Computed values

r²SCAN predicts that hexagonal MnFeGe has a σ_abs/V for a small spherical nanoparticle in water at λ = 400–700 nm of 17 μm²/μm³ and a σ_abs/V for a small spherical nanoparticle in water at λ = 700–1350 nm of 6.1 μm²/μm³.
r²SCAN gives SrAu2Zn4 (space group P42/mnm) a σ_abs/V for a small spherical nanoparticle in water at λ = 400–700 nm of 15 μm²/μm³ and a σ_abs/V for a small spherical nanoparticle in water at λ = 700–1350 nm of 4.3 μm²/μm³.
r²SCAN gives Ca2IrGa3 (space group P6_3/mmc, #194) a σ_abs/V for a small spherical nanoparticle in water at λ = 400–700 nm of 14 μm²/μm³ and a σ_abs/V for a small spherical nanoparticle in water at λ = 700–1350 nm of 6.3 μm²/μm³.
r²SCAN predicts that La2Ni3AuGe4 (space group P-4m2, #115) has a σ_abs/V for a small spherical nanoparticle in water at λ = 400–700 nm of 18 μm²/μm³ and a σ_abs/V for a small spherical nanoparticle in water at λ = 700–1350 nm of 7.4 μm²/μm³.
r²SCAN predicts that Zr4CSb2P (space group P-3m1, #164) has a σ_abs/V for a small spherical nanoparticle in water at λ = 400–700 nm of 14 μm²/μm³ and a σ_abs/V for a small spherical nanoparticle in water at λ = 700–1350 nm of 5.4 μm²/μm³.
r2SCAN+rVV10 predicts that Ba2IrN (space group P4/mmm, #123) has a σ_abs/V for a small spherical nanoparticle in water at λ = 400–700 nm of 25 μm²/μm³ and a σ_abs/V for a small spherical nanoparticle in water at λ = 700–1350 nm of 9.7 μm²/μm³.
r²SCAN gives CaYZnIn (space group F-43m, #216) a σ_abs/V for a small spherical nanoparticle in water at λ = 400–700 nm of 14 μm²/μm³ and a σ_abs/V for a small spherical nanoparticle in water at λ = 700–1350 nm of 8.8 μm²/μm³.
r²SCAN predicts that AuIn (space group Cmcm, #63) has a σ_abs/V for a small spherical nanoparticle in water at λ = 400–700 nm of 8.6 μm²/μm³ and a σ_abs/V for a small spherical nanoparticle in water at λ = 700–1350 nm of 2.3 μm²/μm³.
r²SCAN gives K3Os2P3 (space group P21/m) a σ_abs/V for a small spherical nanoparticle in water at λ = 400–700 nm of 13 μm²/μm³ and a σ_abs/V for a small spherical nanoparticle in water at λ = 700–1350 nm of 6.9 μm²/μm³.
r²SCAN predicts that Mg6Rh5Bi (space group Immm, #71) has a σ_abs/V for a small spherical nanoparticle in water at λ = 400–700 nm of 24 μm²/μm³ and a σ_abs/V for a small spherical nanoparticle in water at λ = 700–1350 nm of 4.1 μm²/μm³.
r²SCAN predicts that Sc2Mo3Si4 (space group P2_1/c, #14) has a σ_abs/V for a small spherical nanoparticle in water at λ = 400–700 nm of 13 μm²/μm³ and a σ_abs/V for a small spherical nanoparticle in water at λ = 700–1350 nm of 4.6 μm²/μm³.
r²SCAN gives Sc4GeTe2Se (space group P2/m, #10) a σ_abs/V for a small spherical nanoparticle in water at λ = 400–700 nm of 16 μm²/μm³ and a σ_abs/V for a small spherical nanoparticle in water at λ = 700–1350 nm of 9.4 μm²/μm³.